crystal  functional  most stable charge with Fermi level in mid gap [e]
substitutional Zn at the B site with an adjacent H adatom in a freestanding h-BN monolayer  rev-vdW-DF2  0.00
H-adatom-decorated Ni_W in isolated 1L 2H-WSe<sub>2</sub>  r²SCAN+rVV10  0.00